Computed values

- slab of Si(100)-(2×1) with each dimer atom capped by one H and 3.4 caps per nm² subsequently exchanged for I, recoil ejection of SiI from the surface, center-of-mass impulse on SiI along the outward normal, with its Si atom 2.27 Å below the highest atom and 3 Si-Si bonds to the substrate, cell area 1.18 nm², T = 0 K: r2SCAN+rVV10 on r2SCAN geometries (remark: the same calculation in r2SCAN missed its lab check on differences between elements' cohesive energies) frozen-fragment dissociation energy for loss of neutral SiI 6.73 eV